Calculated properties

- In3AlP4 in Amm2: GGA-PBEsol (remark: doubtful) static relative permittivity 13.1